Calculated properties

P-3m1 Nd₂O₂Se(0001)/R-3c Al₂O₃(0001) by r2SCAN+rVV10 with HSE06 band edges (remark: 4f levels left out) → valence offset (film less substrate) 1.82 eV, conduction offset (film less substrate) -3.40 eV
I4₁/a SrWO₄(001)/P4/nmm SnO(001) by r2SCAN+rVV10 with HSE06 band edges → valence offset (film less substrate) -3.84 eV, conduction offset (film less substrate) 1.87 eV